Calculations on Mg4Se3Br2 (#43) with r²SCAN+rVV10 yield a formation energy of -1.55 eV/atom. With r²SCAN, we obtain for Cu3HfTa3O12 (#148) a formation energy of -2.49 eV/atom. Calculations on AgC4N3 (#46) with r²SCAN+rVV10 yield a formation energy of 0.51 eV/atom. Calculations on Sc7GeN7 (#123) with r²SCAN yield a formation energy of -1.92 eV/atom. With r²SCAN, we obtain for PbZr2O6 (Pbca) a formation energy of -2.79 eV/atom. Calculations on ScZr3C3O (#38) with r²SCAN yield a formation energy of -1.54 eV/atom. Calculations on GaTaF6 (#148) with r²SCAN yield a formation energy of -3.05 eV/atom. Calculations on Cs2AgInCl6 double perovskite (#225) with HSEsol yield a formation energy of -1.56 eV/atom. With HSE06, we obtain for W9TeO30 (P21/m) (no spin) a formation energy of -1.97 eV/atom. Calculations on Cs2NiO2 (#139) with r²SCAN+rVV10 yield a formation energy of -1.34 eV/atom. With r²SCAN, we obtain for Sr2NiO4 (#139) a formation energy of -2.19 eV/atom. Calculations on LiF (#62) with r²SCAN yield a formation energy of -3.08 eV/atom. As measured, LiF (Fm-3m) has a formation enthalpy of -617 kJ/mol, or -3.2 eV/atom (298 K). Calculations on 3R-MoS2 (#160) with rev-vdW-DF2 yield a formation energy of -0.96 eV/atom. Measurements on MoS2 (molybdenite, C7, P63/mmc) find a formation enthalpy of -276.1 kJ/mol, or -0.9539 eV/atom (298.15 K). With r²SCAN+rVV10, we obtain for Pb11GdSbTe17 (#1) a formation energy of -0.41 eV/atom. With r²SCAN, we obtain for LuCuO2 (#166) a formation energy of -2.56 eV/atom. With r²SCAN, we obtain for NaYRu3Si3 (#129) a formation energy of -0.75 eV/atom.